Compound; Symmetry; Case; Method; Remark; Result
initially bare W(100), after adsorbing 5.0 F per nm²; -; reaction HF(g) → F(surface) + 1/2 H2(g), 0.80 nm² cell; rev-vdW-DF2//r2SCAN+rVV10; "r2SCAN+rVV10 missed its lab check; r2SCAN+rVV10's magnetism here may be an artefact"; cumulative average reaction energy up to this coverage, starting from zero -1.79 eV
amorphous indium gallium zinc oxide with an atomic ratio of In:Ga:Zn = 1:1:2; -; "Zn atom (bonded to 4 O; 2.46 Å from the defect) at interstitial H (charge -1; as a hydroxyl; nearest metals Ga at 2.3 Å, Zn at 2.5 Å, Ga at 2.5 Å, Ga at 2.8 Å and Zn at 3.0 Å)"; LAK on r2SCAN geometries; "such values missed their lab check; a learned potential made the glass; metals trap two of the electrons, and in HSE06 such forms are almost never as stable as charge +1; includes a lasting rearrangement of the glass"; QCC C_Q for Zn-67 9.3 MHz
amorphous gallium zinc oxide with an atomic Ga:Zn ratio of 2:1; -; "Zn atom (bonded to 4 O; 3.42 Å from the defect) at an O vacancy (charge 0; the missing O was bonded to 3 Ga; nearest metals Ga at 1.6 Å, Ga at 1.7 Å, Zn at 3.4 Å, Zn at 3.4 Å and Ga at 3.5 Å)"; LAK on r2SCAN geometries; "such values missed their lab check; a learned potential made the glass; includes a lasting rearrangement of the glass; the sign means little, as η is near 1"; QCC C_Q for Zn-67 -12.4 MHz
solid Y2(OtBu)2(C5H5)4; -; molecular crystal, space group P21/c, 2 formula units per primitive cell, hypothetical packing copied from the Er analogue; r2SCAN+rVV10//rev-vdW-DF2; "the same calculation in rev-vdW-DF2 missed its lab check on differences between like compounds; melting and decomposition are ignored; a very soft mode may overstate the entropy and pressure"; "base-10 logarithm of the vapor pressure in Pa at 25 °C -12.7; base-10 logarithm of the vapor pressure in Pa at 200 °C -1.0; base-10 logarithm of the vapor pressure in Pa at 250 °C 0.8; base-10 logarithm of the vapor pressure in Pa at 300 °C 2.4; temperature for a sublimation pressure of 1 Torr 564 K"
monoclinic HfO2; -; Mg_Hf–Cu_i, charge +2, spin 1/2, about C1 symmetry, nucleus: Hf with 7 O at 2.03 to 2.26 Å, 2.12 Å from the atom with the most spin; HSE; "hardly checked against measurements for such a metal; the isotropic part lacks core polarization"; "¹⁷⁷Hf Fermi contact hyperfine interaction -20.8 MHz; ¹⁷⁷Hf dipolar HFC A_dip (A∥ = A_iso + 2A_dip) -0.67 MHz"
C; Fd-3m; Sc_C center, net spin 1 μB at charge 0 and 0 μB at charge -1; HSE; "the carrier changes its orbital on the way; such barriers missed their lab check, and real ones can be far lower"; Eb (Marcus), hole capture, q = -1 1.34 eV
gas-phase dissociative electron attachment e⁻ + SbCl2(OSiMe3) → SbCl(OSiMe3)⁻ + Cl; -; -; B2GP-PLYP-D3(BJ)//ωB97X-D3(BJ); not checked against measurements; thermochemical onset at 0 K 2.01 eV
bare Ir(111) surface; -; Cl atom (bonded to Si) of intact adsorbed SiCl2, coverage 0.98 per nm²; RPBE ΔSCF on r2SCAN+rVV10 geometries; "its lab check passed, but had no case like this; at best metastable, as a reacted form is lower"; EB(Cl 2p3/2) (EF = 0, calibrated to one experimental line) 198.91 eV
4H-SiC; P63mc; Si on C's site next to interstitial O, on the hexagonal site of C, net spin 0 μB at charge +2 and 1 μB at charge +1, in a metastable form at charge +1; DD-r2SCAN; "one charge is never the lowest (negative U); other motions may carry the capture; such barriers missed their lab check, and real ones can be far lower"; ΔEb for e⁻ capture (Marcus), initial charge state +2 0.09 eV
zinc segregated at the Rh(111)∥TiN(001) coincidence interface; -; one solute atom per 1.00 nm², matched at 16:11 surface cells, rotated by 4.3°, TiN strained by 2.4% and -0.8%; RPBE; "not checked against measurements; an idealized interface, with no sites tried inside the TiN"; E_seg,min (from a bulk Rh substitutional site, negative if bound) -0.18 eV
clean ruthenium (0001) surface; -; ordered monolayer of the thiol C6H5F9S (R-SH → RS* + ½ H2, R = 1H,1H,2H,2H-perfluorohexyl), 2.65 molecules per nm², 1 per cell; optB88-vdW on rev-vdW-DF2 geometries; not checked against measurements; ΔE_rxn per molecule (vs uncoated surface + gas, negative if favourable) -2.78 eV
α-Al2O3; R-3c; Hf on Al's site next to Si on Al's site, charge +1, spin 1/2, about C3 symmetry, nucleus: Al with 6 O at 1.80 to 2.10 Å, 2.94 Å from the atom with the most spin, mean of 3 alike; r2SCAN on HSE06 geometries; this charge is never the stable one; "²⁷Al quadrupolar coupling constant -5.00 MHz; Voronoi spin population of the atom 0.000 electrons"
complex of one oxygen vacancy and 2 hydrogen atoms near the interface of Al2O3 on GaN(0001); -; 1.1 Å into the amorphous Al2O3 from interface 1, the Ga face, (0001), of GaN against Al2O3; r²SCAN; "one site in one model; includes a wider rearrangement of the stack; a lower structure may be missing; the passivant doesn't stay bonded at the defect; not checked against measurements"; binding energy (positive if bound) relative to 2 separate atoms of interstitial H 5.1 Å into the amorphous Al2O3 (Fermi level at the VBM of GaN) -3.25 eV
Ga1 P1; -; S_P–V_Ga, charge 0, spin 1, about C3v symmetry; PBEsol on HSE06 geometries; -; "N↑ − N↓ summed over all Ga atoms 0.23 electrons; N↑ − N↓ summed over all P atoms 1.76 electrons; N↑ − N↓ summed over all S atoms 0.01 electrons"
amorphous gallium zinc oxide with an atomic Ga:Zn ratio of 1:5; -; "Zn atom (bonded to 4 O; 3.61 Å from the defect) at interstitial H (charge -1; as H on metal; nearest metals Zn at 1.6 Å, Zn at 1.7 Å, Zn at 2.5 Å, Zn at 3.0 Å and Ga at 3.0 Å)"; LAK on r2SCAN geometries; "such values missed their lab check; a learned potential made the glass; usually not the lowest form at this charge; includes a lasting rearrangement of the glass"; QCC C_Q for Zn-67 11.8 MHz
Cu; Fm-3m; brittle cleavage along a (100) sheet of Al solutes occupying Cu lattice sites, 3.92 Al per nm² or 1 per 4 primitive cells of the plane, neutral cell, cut between atomic planes 1.79 Å apart; RPBE on rescaled r2SCAN geometries; not checked against measurements; relaxed cleavage energy (sum over both faces) 2.52 J m-2
CH3CH(CH3)NCHCH3* on NiSi(010) (Ni/Si termination, cell with b < a < c); -; -; rev-vdW-DF2; this method missed its lab check on binding energies; "adsorption free energy in the harmonic approximation at 200 °C and 10 Pa -0.71 eV; adsorption free energy in the harmonic approximation at 300 °C and 10 Pa -0.41 eV; adsorption free energy in the harmonic approximation at 400 °C and 10 Pa -0.11 eV"
Al1 Mo3; Pm-3n; yttrium diffusion by exchange with a vacancy, on Mo's site, paired with a vacancy of Mo; RPBE on r2SCAN geometries; not checked against measurements; Eb(solute–vacancy), with Eb > 0 for attraction 1.65 eV
wurtzite GaN; P63mc; Cd on Ga's site next to Fe on Ga's site, in its lowest form at each charge; DD-r2SCAN; not checked against measurements; "lowest eigenvalue of the elastic dipole tensor in charge state -1, with the Fermi level at the VBM (positive for lattice expansion) 12.0 eV; middle principal elastic dipole moment at charge -1, Fermi level at VBM (sign convention: positive expands the crystal) 12.1 eV; highest elastic dipole principal value for the defect with charge -1, Fermi level at the top of the valence band (expansion positive) 13.6 eV"
Se1 Zn1; -; Cu_Zn center, net spin 1 μB at charge 0 and 0 μB at charge -1; DD-r2SCAN; such barriers missed their lab check, and real ones can be far lower; Eb (Marcus), hole capture, q = -1 0.55 eV
Si dangling bond (backed by three C) with added NH2 near the interface of Al2O3 on 4H-SiC(0001); -; 0.9 Å into the 4H-SiC from interface 1, the Si face, (0001), of 4H-SiC against Al2O3; HISS; "one site in one model; the site was built around H, so may be tight; a lower structure may be missing; the passivant also bonds to other atoms; its depth differs with its charge; not checked against measurements"; "BE relative to a free NH2 radical (positive = bound), charge state 0 initial and final 3.88 eV; binding energy (positive if bound) relative to a free NH2 radical (Fermi level at the VBM of 4H-SiC) 1.91 eV; binding energy (positive if bound) relative to a free NH2 radical (Fermi level at mid-gap of 4H-SiC) 3.75 eV; binding energy (positive if bound) relative to a free NH2 radical (Fermi level at the CBM of 4H-SiC) 3.21 eV"
Ga1 In1 O4 Zn1; -; PKA on the O sublattice, layered, Ga/Zn-ordered structure, axes b < a < c, bonded to 2 Ga and 2 Zn, 182-atom cell at 0 K, kicked about 3° off the line of one of its bonds, away from that neighbour, 62° from pointing at a bonded neighbour, 102° from the c axis, on a line that passes 1.0 Å from the O atom 4.2 Å ahead; r2SCAN molecular dynamics; may be off, as a trajectory didn't conserve energy well; maximum excursion d_max of the primary knock-on atom (PKA) following a recoil of 15.7 eV 4.20 Å
an N vacancy with added F near the interface of Si3N4 on Si(001); -; 3.7 Å into the amorphous Si3N4 from interface 1; HSE; one site in one model; "total spin moment in charge state +2 0.00 Bohr magnetons; closest-neighbor bond length of the F atom, to Si, charge state +2 1.772 Å; IAO charge of the F atom, charge state +2 -0.45 e"
Al1 N1; -; Hf_Al–Ti_Al, charge +1, spin 1/2, about Cs symmetry, nucleus: N with 3 Al at 1.88 to 1.93 Å, 1 Ti at 2.04 Å and 1 Hf at 2.90 Å, 2.04 Å from the atom with the most spin; r2SCAN on HSE06 geometries; -; "e²Qq/h (¹⁴N) -0.62 MHz; Voronoi spin population of the atom 0.044 electrons"
B2 Hf1; P6/mmm; AlB2-type structure, in tension along [2-1-10], other stresses relaxed; RPBE; past the first instability in r2SCAN; "true tensile stress at 12.5% strain 45.9 GPa; true tensile stress at 15% strain 50.7 GPa; true tensile stress at 17.5% strain 53.9 GPa; true tensile stress at 20% strain 56.2 GPa; true tensile stress at 22.5% strain 57.3 GPa; true tensile stress at 25% strain 57.5 GPa"
adsorbed Zn monomer on the clean (001) surface of beta-Mo2N; -; unreacted with the surface; RPBE; the same calculation in r2SCAN+rVV10 missed its lab check; adatom binding energy Eb, free-atom reference (positive = bound) 0.83 eV
zinc blende BAs; -; Bi_B center; HSE; unreliable, as a larger cell changes the relaxation energy greatly; "reorganization energy for hole capture by the q = 0 defect 0.25 eV; avg. phonon energy (h⁺ capture at q = 0) 28 meV"
amorphous indium zinc oxide with an atomic In:Zn ratio of 1:5; -; "O atom (bonded to 5 Zn; to 4 Zn without the defect; 3.32 Å from the defect) at interstitial H (charge -1; as H on metal; nearest metals Zn at 1.6 Å, Zn at 1.8 Å, Zn at 2.2 Å, Zn at 3.3 Å and Zn at 3.3 Å)"; r²SCAN; "such values missed their lab check; a learned potential made the glass; usually not the lowest form at this charge; includes a lasting rearrangement of the glass"; "NQCC C_Q for ¹⁷O 2.82 MHz; electric field gradient asymmetry parameter 0.73"
ordered Hf0.5Zr0.5O2; Pc; F_O–Mg_Hf, polar orthorhombic phase, Hf and Zr in alternate (001) planes, charge 0, spin 1/2, on the O site with 1 Hf and 2 Zr at a mean 2.11 Å, about C1 symmetry, nucleus: O with 1 Mg at 2.10 Å, 1 Hf at 2.26 Å and 1 Zr at 2.27 Å, with the most spin; HSE; this charge is never the stable one; "¹⁷O A_iso -46.6 MHz; anisotropic ¹⁷O hyperfine coupling constant b (A∥ = a + 2b) -126 MHz; eQV_zz/h at the ¹⁷O nucleus -14.5 MHz; asymmetry parameter η 0.04; Voronoi spin population of the atom 0.848 electrons; integrated s spin density inside the atomic PAW sphere 0.012 electrons"
bare TiN(100); -; ordered monolayer of the thiol C6HF5S (R-SH → RS* + ½ H2, R = pentafluorophenyl), 3.2 molecules per nm², 2 per cell; rev-vdW-DF2; "this kind of calculation missed its lab check; such changes were mostly too negative"; Φ_coated − Φ_uncoated 2.20 eV
a free-standing (010) film of 6 cation layers cut from polar orthorhombic (Pca21) HfO2; -; polar axis c, 2×1 cell, bare, doped with 2 La for Hf and 1 O vacancy per 53 Å² cell, dopants in the outermost cation layer at the face with the higher vacuum level before doping; r2SCAN+rVV10; "not checked against measurements; includes a lasting rearrangement of the host; the k-mesh can miss a band edge"; "vacuum level minus VBM at the face whose vacuum level was higher before doping 5.77 eV; ionisation energy at the face with the lower vacuum level before doping 8.12 eV; electron affinity at the face with the higher pre-doping vacuum level 1.75 eV; electron affinity at the face with the lower pre-doping vacuum level 4.09 eV; theoretical band gap (counting any surface states) 4.03 eV"
H interstitial in 1:1:1 (In:Sn:Zn) amorphous In-Sn-Zn oxide; -; charge -1, with H bonded to In at 1.81 Å, In at 2.17 Å, and 2.49 Å from the nearest O; r²SCAN; "a learned potential made the glass; this method's wavenumbers just missed their lab check"; "ω_max of H (harmonic) 1534 1/cm; q_Bader(H) -0.42 e"